Calculated properties

Compound & Space group & Method & Remark & Result \\
\hline
Zn$_3$Mg$_2$Se$_3$Te$_2$ & R3m & MACE-MPA-0+D3(BJ) (machine-learned potential) & - & elastic constant C44 12.19 GPa; Poisson's ratio (Hill average) 0.350; longitudinal speed of sound in a polycrystal 3.950 km/s; transverse speed of sound in a polycrystal 1.896 km/s; elastic Debye temperature 212.7 K \\
CaCu2Al & P63/mmc & PET-OMat-S (machine-learned potential) & - & elastic constant C44 17.69 GPa; Poisson's ratio (Hill average) 0.248; longitudinal speed of sound in a polycrystal 4.700 km/s; transverse speed of sound in a polycrystal 2.719 km/s; elastic Debye temperature 334.4 K \\
ZnAg$_2$SiTe$_4$ & I$\bar{4}$ & PET-OMat-S (machine-learned potential) & - & elastic constant C44 21.88 GPa; highest zone-centre vibration of the computed cell 321.1 cm⁻¹; Poisson's ratio (Hill average) 0.330; longitudinal speed of sound in a polycrystal 3.356 km/s; transverse speed of sound in a polycrystal 1.691 km/s; elastic Debye temperature 180.2 K \\
SnIrCoTi & I$\bar{4}$m2 & PBEsol & - & elastic constant C44 82.54 GPa; Poisson's ratio (Hill average) 0.334; longitudinal speed of sound in a polycrystal 5.181 km/s; transverse speed of sound in a polycrystal 2.589 km/s; elastic Debye temperature 354.1 K \\
AuTiZr$_2$ & P4/mmm & EAM (force field) & - & elastic constant C44 45.10 GPa; Poisson's ratio (Hill average) 0.392; longitudinal speed of sound in a polycrystal 4.244 km/s; transverse speed of sound in a polycrystal 1.789 km/s; elastic Debye temperature 218.6 K \\
FeCo2Sn4 & I4/mmm & MACE-MPA-0 (machine-learned potential) & - & elastic constant C44 19.59 GPa; Poisson's ratio (Hill average) 0.351; longitudinal speed of sound in a polycrystal 3.538 km/s; transverse speed of sound in a polycrystal 1.697 km/s; elastic Debye temperature 218.1 K \\
InAl5P6 & P3m1 & PET-OMat-S (machine-learned potential) & - & elastic constant C44 36.41 GPa; Poisson's ratio (Hill average) 0.265; Vickers hardness (empirical estimate) 6.462 GPa; longitudinal speed of sound in a polycrystal 6.944 km/s; transverse speed of sound in a polycrystal 3.928 km/s; elastic Debye temperature 466.1 K \\
TiMgTeO$_6$ & P312 & SevenNet-l3i5 (machine-learned potential) & - & elastic constant C44 38.15 GPa; Poisson's ratio (Hill average) 0.289; longitudinal speed of sound in a polycrystal 6.048 km/s; transverse speed of sound in a polycrystal 3.295 km/s; elastic Debye temperature 483.4 K \\
B$_2$NP & P3m1 & PBEsol & - & elastic constant C44 167.4 GPa; Poisson's ratio (Hill average) 0.166; Vickers hardness (empirical estimate) 29.08 GPa; longitudinal speed of sound in a polycrystal 12.30 km/s; transverse speed of sound in a polycrystal 7.781 km/s; elastic Debye temperature 1239 K \\
Zn$_2$Cd$_2$MgS$_5$ & R3m & PET-MAD-S 1.6 (machine-learned potential) & - & elastic constant C44 17.66 GPa; Poisson's ratio (Hill average) 0.348; longitudinal speed of sound in a polycrystal 4.815 km/s; transverse speed of sound in a polycrystal 2.326 km/s; elastic Debye temperature 276.0 K \\
Ta2W3Ni & R-3m & MACE-MPA-0 (machine-learned potential) & - & elastic constant C44 84.58 GPa; Poisson's ratio (Hill average) 0.343; longitudinal speed of sound in a polycrystal 4.978 km/s; transverse speed of sound in a polycrystal 2.432 km/s; elastic Debye temperature 320.6 K \\
MoSc$_2$B$_6$ & P6/mmm & PET-OMAD-S (machine-learned potential) & - & elastic constant C44 211.6 GPa; Poisson's ratio (Hill average) 0.139; longitudinal speed of sound in a polycrystal 9.746 km/s; transverse speed of sound in a polycrystal 6.311 km/s; elastic Debye temperature 985.2 K \\
PbCaS2 & R-3m & PET-OMat-S (machine-learned potential) & - & elastic constant C44 42.28 GPa; Poisson's ratio (Hill average) 0.253; longitudinal speed of sound in a polycrystal 4.331 km/s; transverse speed of sound in a polycrystal 2.490 km/s; elastic Debye temperature 280.2 K \\
Ti$_6$N & P$\bar{3}$1m & GFN1-xTB (tight binding) & - & elastic constant C44 59.26 GPa; Poisson's ratio (Hill average) 0.335; longitudinal speed of sound in a polycrystal 7.480 km/s; transverse speed of sound in a polycrystal 3.726 km/s; elastic Debye temperature 498.3 K \\
CdZnIn4O8 & R3m & PET-MAD-S 1.6 (machine-learned potential) & - & elastic constant C44 36.70 GPa; Poisson's ratio (Hill average) 0.364; longitudinal speed of sound in a polycrystal 5.520 km/s; transverse speed of sound in a polycrystal 2.552 km/s; elastic Debye temperature 361.8 K \\
Sn$_2$AsS & R$\bar{3}$m & MACE-MPA-0 (machine-learned potential) & - & elastic constant C44 29.05 GPa; Poisson's ratio (Hill average) 0.322; longitudinal speed of sound in a polycrystal 3.813 km/s; transverse speed of sound in a polycrystal 1.956 km/s; elastic Debye temperature 224.9 K \\
AgPtMg$_2$ & Fm$\bar{3}$m & PBEsol & - & elastic constant C44 67.42 GPa; Poisson's ratio (Hill average) 0.347; longitudinal speed of sound in a polycrystal 4.067 km/s; transverse speed of sound in a polycrystal 1.970 km/s; elastic Debye temperature 259.6 K \\
Zn$_3$Cd$_2$Te$_5$ & R3m & PET-OMAD-S (machine-learned potential) & - & elastic constant C44 15.78 GPa; Poisson's ratio (Hill average) 0.317; longitudinal speed of sound in a polycrystal 3.441 km/s; transverse speed of sound in a polycrystal 1.782 km/s; elastic Debye temperature 190.2 K \\
Cs5AuO2Te & P4/mmm & SevenNet-l3i5 (machine-learned potential) & - & elastic constant C44 3.34 GPa; Poisson's ratio (Hill average) 0.342; longitudinal speed of sound in a polycrystal 2.259 km/s; transverse speed of sound in a polycrystal 1.107 km/s; elastic Debye temperature 107.8 K \\
SnGa$_2$Ni$_2$ & P$\bar{3}$m1 & PET-OMat-S (machine-learned potential) & - & elastic constant C44 38.82 GPa; Poisson's ratio (Hill average) 0.324; longitudinal speed of sound in a polycrystal 4.528 km/s; transverse speed of sound in a polycrystal 2.309 km/s; elastic Debye temperature 307.2 K \\
Zn$_3$Hg$_2$S$_2$Te$_3$ & R3m & PET-OMat-S (machine-learned potential) & - & elastic constant C44 15.32 GPa; Poisson's ratio (Hill average) 0.326; longitudinal speed of sound in a polycrystal 3.301 km/s; transverse speed of sound in a polycrystal 1.677 km/s; elastic Debye temperature 183.4 K \\
In$_3$PSb$_2$ & I$\bar{4}$m2 & PET-MAD-S 1.6 (machine-learned potential) & - & elastic constant C44 31.02 GPa; Poisson's ratio (Hill average) 0.295; Vickers hardness (empirical estimate) 3.515 GPa; longitudinal speed of sound in a polycrystal 3.847 km/s; transverse speed of sound in a polycrystal 2.073 km/s; elastic Debye temperature 217.9 K \\
Ge$_5$S$_2$Se$_3$ & R$\bar{3}$m & PBEsol & - & elastic constant C44 72.34 GPa; Poisson's ratio (Hill average) 0.204; longitudinal speed of sound in a polycrystal 5.015 km/s; transverse speed of sound in a polycrystal 3.058 km/s; elastic Debye temperature 367.6 K \\
Nb$_4$CSb$_2$P & P$\bar{3}$m1 & PET-OMat-S (machine-learned potential) & - & elastic constant C44 99.79 GPa; Poisson's ratio (Hill average) 0.313; longitudinal speed of sound in a polycrystal 5.472 km/s; transverse speed of sound in a polycrystal 2.854 km/s; elastic Debye temperature 365.4 K \\
RbIn2BiI6 & R3 & PET-MAD-S 1.6 (machine-learned potential) & - & elastic constant C44 5.31 GPa; Poisson's ratio (Hill average) 0.398; longitudinal speed of sound in a polycrystal 1.708 km/s; transverse speed of sound in a polycrystal 0.702 km/s; elastic Debye temperature 65.08 K \\
La$_2$MgCa & Fm$\bar{3}$m & HSE06 & - & elastic constant C44 31.94 GPa; Poisson's ratio (Hill average) 0.242 \\
Sc2HfGaC & P4/mmm & PET-OMAD-S (machine-learned potential) & - & elastic constant C44 71.91 GPa; Poisson's ratio (Hill average) 0.197; longitudinal speed of sound in a polycrystal 5.776 km/s; transverse speed of sound in a polycrystal 3.548 km/s; elastic Debye temperature 451.9 K \\
PdPtNi2GeSi & P4mm & MACE-MPA-0 (machine-learned potential) & - & elastic constant C44 30.19 GPa; Poisson's ratio (Hill average) 0.399; longitudinal speed of sound in a polycrystal 4.482 km/s; transverse speed of sound in a polycrystal 1.837 km/s; elastic Debye temperature 260.6 K \\
RhW & P4/nmm & PET-OMAD-S (machine-learned potential) & - & elastic constant C44 123.2 GPa; Poisson's ratio (Hill average) 0.365; longitudinal speed of sound in a polycrystal 4.976 km/s; transverse speed of sound in a polycrystal 2.292 km/s; elastic Debye temperature 314.4 K \\
CaAuCuGe2 & I-4m2 & PBEsol & doubtful: two programs disagree under PBEsol & elastic constant C44 13.94 GPa \\
SnAg$_2$BeSe$_4$ & I$\bar{4}$ & MACE-MPA-0 (machine-learned potential) & - & elastic constant C44 22.05 GPa; Poisson's ratio (Hill average) 0.346; longitudinal speed of sound in a polycrystal 3.568 km/s; transverse speed of sound in a polycrystal 1.730 km/s; elastic Debye temperature 197.8 K \\
CuLuMgP$_2$ & P3m1 & PBEsol & - & elastic constant C44 47.43 GPa; Poisson's ratio (Hill average) 0.231; longitudinal speed of sound in a polycrystal 4.697 km/s; transverse speed of sound in a polycrystal 2.779 km/s; elastic Debye temperature 350.7 K \\